First-principles data

## trigonal Ge1 Se2 (P-3m1, trigonal)
DFT (LDA) results
V/N: 21.3 Å3/atom